DFT results

crystal	symmetry	theory	modulus of rigidity (G) [GPa]	Young's modulus [GPa]
SnMgTm	I4/mmm, tetragonal	r2SCAN meta-GGA	43	105